PET-MAD-S 1.6 (machine-learned potential) gives tetragonal NiCoHfSi2 [I-4m2, #119] (-2.4% (001) biaxial strain) a strain energy of 13.35 meV per atom and a mean in-plane normal stress in the tension-positive convention of -7.060 GPa.